{"formula": "CaLaAuSn", "sg": "F4̄3m", "xc": "LC-ωPBE", "remark": "doubtful", "computed largest Eg near the Fermi energy [eV]": 3.397, "computed E_LUMO − E_HOMO [eV]": 3.397}
{"formula": "Ir4Sb4Se3S", "sg": "R3", "xc": "revM11", "computed band gap [eV]": 6.82}
{"formula": "HCrO2", "sg": "Pc", "xc": "PBEsol", "cell length a [angstrom]": 2.871, "lattice parameter b [angstrom]": 4.326, "c-axis lattice parameter [angstrom]": 5.640}
{"formula": "K4Cu2SbBi", "sg": "Amm2", "case": "Hg substituting for Cu, 1 in 8", "xc": "PBEsol", "remark": "doubtful", "ΔE_sub [eV]": -0.16}